{"formula": "1T-stannic selenide", "sg": "P-3m1, No. 164", "case": "Li atom occupying a Sn lattice site (Li_{Sn}), 1-in-9 replacement", "expt.": "undoped SnSe2 (P-3m1): band gap = 1.0 eV", "xc": "SCAN", "computed maximum bandgap in the neighbourhood of the Fermi energy [eV]": 0.447, "computed electronic gap between occupied and empty levels [eV]": 0.000}
{"formula": "HfCu2Si2(100) surface", "sg": "I4/mmm, No. 139", "case": "5.5 Å slab", "xc": "DFT-LDA", "remark": "doubtful", "average DOS within approximately ±0.2 eV of the Fermi level [states/eV per atom]": 0.299}